First-principles data

At the HSE06 level, AlIn2GaPAs3 (Pm, no. 6) (remark: doubtful: it includes the strain energy of another functional's geometry) shows an enthalpy of mixing ΔH_mix from the Pm end members In3GaPAs3 and Al3GaPAs3 of 5.694 meV atom⁻¹.